DFT results

When Nb segregated at the Σ9 (114)[1-10] symmetric tilt grain boundary in bcc Mo (one impurity atom per 0.84 nm²) is calculated with r2SCAN (remark: not checked against measurements), the free-surface segregation energy from a substitutional site in bulk Mo (negative if bound) (solute at its most stable site on either fracture surface) is -0.15 eV.